First-principles data

[r²SCAN] amorphous oxide of Ga and Zn in the atomic ratio 1:2, Zn atom (bonded to 4 O; 3.98 Å from the defect) at an O vacancy holding two H (charge 0; as two H on metals; the missing O was bonded to 1 Ga and 3 Zn; nearest metals Ga at 1.7 Å, Zn at 2.2 Å, Zn at 2.4 Å, Zn at 2.5 Å and Zn at 3.3 Å) (remark: not checked against measurements; a learned potential made the glass; includes a lasting rearrangement of the glass; with the core hole its sign may differ): initial-state contribution to the Zn 1s binding energy shift from the average over Zn atoms in the defect-free film = 0.26 eV, Zn 1s binding energy shift in the initial-state approximation, relative to the same atom without the defect = 0.13 eV
[r²SCAN] amorphous oxide of Ga and Zn in the atomic ratio 1:5, Zn atom (bonded to 4 O; 3.25 Å from the defect) at an O vacancy holding one H (charge -1; as H on metal; the missing O was bonded to 4 Zn; nearest metals Zn at 1.9 Å, Zn at 2.0 Å, Zn at 2.1 Å, Zn at 2.2 Å and Zn at 3.4 Å) (remark: not checked against measurements; a learned potential made the glass; it may ionize in a larger cell; metals trap two of the electrons, and in HSE06 such forms are almost never as stable as charge +1; without the cell's charged background, about 0.2 eV higher per unit of positive charge; with the core hole its sign may differ): initial-state contribution to the Zn 1s binding energy shift from the average over Zn atoms in the defect-free film = -0.40 eV, Zn 1s binding energy shift in the initial-state approximation, relative to the same atom without the defect = -0.04 eV
[r²SCAN] amorphous oxide of In and Zn in the atomic ratio 1:5, Zn atom (with a share of the trapped electrons; neighbours O at 1.95 and 1.95 Å; nearest metal In at 2.60 Å; 4.07 Å from the defect) at interstitial H (charge -1; as a hydroxyl; nearest metals Zn at 2.5 Å, Zn at 2.5 Å, Zn at 2.6 Å, Zn at 2.7 Å and In at 2.9 Å) (remark: not checked against measurements; a learned potential made the glass; it may ionize in a larger cell; metals trap two of the electrons, and in HSE06 such forms are almost never as stable as charge +1; includes a lasting rearrangement of the glass; without the cell's charged background, about 0.2 eV higher per unit of positive charge; with the core hole its sign may differ): initial-state contribution to the Zn 1s binding energy shift from the average over Zn atoms in the defect-free film = 1.17 eV, Zn 1s binding energy shift in the initial-state approximation, relative to the same atom without the defect = 0.68 eV
[r²SCAN] amorphous oxide of In and Zn in the atomic ratio 1:2, Zn atom (bonded to 4 O; 3.21 Å from the defect) at interstitial H (charge -1; as H on metal; nearest metals Zn at 1.6 Å, Zn at 1.7 Å, Zn at 3.2 Å, Zn at 3.2 Å and Zn at 3.2 Å) (remark: not checked against measurements; a learned potential made the glass; usually not the lowest form at this charge; without the cell's charged background, about 0.2 eV higher per unit of positive charge; with the core hole its sign may differ): initial-state contribution to the Zn 1s binding energy shift from the average over Zn atoms in the defect-free film = -0.20 eV, Zn 1s binding energy shift in the initial-state approximation, relative to the same atom without the defect = -0.11 eV
[r²SCAN] amorphous oxide of In and Zn in the atomic ratio 1:3, Zn atom (bonded to 4 O; 2.20 Å from the defect) at an O vacancy (charge +2; the missing O was bonded to 1 In and 3 Zn; nearest metals Zn at 2.2 Å, Zn at 2.2 Å, In at 2.6 Å, Zn at 2.6 Å and Zn at 3.5 Å) (remark: not checked against measurements; a learned potential made the glass; without the cell's charged background, about 0.2 eV higher per unit of positive charge; with the core hole its sign may differ): initial-state contribution to the Zn 1s binding energy shift from the average over Zn atoms in the defect-free film = 0.09 eV, Zn 1s binding energy shift in the initial-state approximation, relative to the same atom without the defect = 0.10 eV